Calculations on orthorhombic W3Rh5 in No. 38 with r2SCAN yield a ρ of 15.42 g/cm³, a mean NN distance of 2.695 Å, a cell parameter a of 4.388 Å, a b-axis length of 5.467 Å, a unit-cell parameter c of 9.569 Å and a mean separation ⟨d⟩ between tungsten and its 12 closest neighbors of 2.730 Å.
Calculations on orthorhombic TiNbB4 in No. 47 (periodic 1/1 multilayer) with r2SCAN yield a ρ of 5.736 g/cm³, a mean NN distance of 1.969 Å, a cell parameter a of 3.069 Å, a b-axis length of 3.264 Å, a unit-cell parameter c of 5.319 Å and a mean separation ⟨d⟩ between titanium and its 12 closest neighbors of 2.398 Å.
Calculations on MgBeO2 in Pmc21 with r2SCAN yield a ρ of 2.969 g/cm³, a mean NN distance of 1.730 Å, a mean separation ⟨d⟩ between beryllium and its 4 closest neighbors of 1.689 Å and a mean separation ⟨d⟩ between magnesium and its 4 closest neighbors of 1.951 Å.
Calculations on orthorhombic ordered CsBr0.75I0.25 in No. 65 with r2SCAN yield a ρ of 3.623 g/cm³, a mean NN distance of 3.677 Å, a cell parameter a of 10.52 Å, a b-axis length of 14.88 Å, a unit-cell parameter c of 5.258 Å and a mean separation ⟨d⟩ between cesium and its 6 closest neighbors of 3.721 Å.
Calculations on trigonal BiGaWO6 in No. 149 with r2SCAN yield a ρ of 8.126 g/cm³, a mean NN distance of 1.979 Å, a cell parameter a of 5.157 Å, a unit-cell parameter c of 4.956 Å and a ⟨dNN⟩ (W site, 6-fold coordination) of 1.922 Å.
With r2SCAN, we obtain for tetragonal AgCuTl2S4 in No. 82 a ρ of 6.141 g/cm³, a mean NN distance of 2.396 Å, a cell parameter a of 5.737 Å, a unit-cell parameter c of 11.64 Å and a ⟨dNN⟩ (Tl site, 4-fold coordination) of 2.588 Å.
With r2SCAN, we obtain for rhombohedral LaCuGe2 in No. 166 a ρ of 7.117 g/cm³, a mean NN distance of 2.661 Å, a cell parameter a of 4.145 Å, a unit-cell parameter c of 16.36 Å and a ⟨dNN⟩ (Cu site, 6-fold coordination) of 2.524 Å.
Calculations on tetragonal CuTl3As2Se2 in No. 115 with r2SCAN yield a ρ of 7.237 g/cm³, a mean NN distance of 2.602 Å, a cell parameter a of 4.344 Å, a unit-cell parameter c of 11.97 Å and a ⟨dNN⟩ (Tl site, 4-fold coordination) of 2.708 Å.
With r2SCAN, we obtain for trigonal B4NP2Sb in No. 156 a ρ of 4.215 g/cm³, a mean NN distance of 1.870 Å, a cell parameter a of 3.214 Å, a unit-cell parameter c of 10.61 Å and a mean distance between the B site and its first-shell neighbors of 1.953 Å.
Calculations on InGa4Sb5 in I-4m2 with r2SCAN yield a ρ of 5.538 g/cm³, a mean NN distance of 2.679 Å, a cell parameter a of 4.397 Å, a unit-cell parameter c of 31.10 Å and a ⟨dNN⟩ (Sb site, 4-fold coordination) of 2.694 Å.
Calculations on cubic ZrNiCuAl in No. 216 ((001)-plane biaxial strain: -0.75%) with r2SCAN yield a ρ of 6.941 g/cm³, a mean NN distance of 2.654 Å, a smallest first-neighbour distance of copper of 2.654 Å, a maximum first-shell bond length around copper of 2.654 Å and a lattice strain Δd/d0 of the (001) planes of 0.960 %.
With HSE06, we obtain for monoclinic NaSr2AcTe3Se in No. 6 a ρ of 5.207 g/cm³, a mean NN distance of 3.228 Å, a cell parameter a of 8.033 Å, a b-axis length of 4.638 Å, a unit-cell parameter c of 8.074 Å and a conventional-cell β of 109.9 deg.
With r2SCAN, we obtain for Zn3Sc2O6 in R3m a ρ of 4.750 g/cm³, a mean NN distance of 1.980 Å, a cell parameter a of 3.330 Å, a unit-cell parameter c of 41.72 Å and a mean distance between the Sc site and its first-shell neighbors of 2.091 Å.
Calculations on tetragonal BeAg2GeTe4 in No. 121 with r2SCAN yield a ρ of 5.807 g/cm³, a mean NN distance of 2.581 Å, a cell parameter a of 5.940 Å, a unit-cell parameter c of 13.09 Å and a ⟨dNN⟩ (Ge site, 4-fold coordination) of 2.653 Å.
Calculations on orthorhombic ZnHfO3 in No. 62 with r2SCAN yield a ρ of 8.586 g/cm³, a mean NN distance of 2.018 Å, a cell parameter a of 5.399 Å, a b-axis length of 7.861 Å, a unit-cell parameter c of 5.320 Å and a ⟨dNN⟩ (Hf site, 6-fold coordination) of 2.089 Å.
With r2SCAN, we obtain for NaZnSb in P63/mmc a ρ of 4.462 g/cm³, a mean NN distance of 2.864 Å, a cell parameter a of 4.469 Å, a unit-cell parameter c of 9.043 Å and a ⟨dNN⟩ (Na site, 12-fold coordination) of 3.430 Å.